HSE06 with r2SCAN's spin-orbit shift run on Mg(OH)2 on MgAl2S4 finished: calculated Eg(MgAl2S4) = 3.02 eV, calculated Eg(Mg(OH)2) = 4.69 eV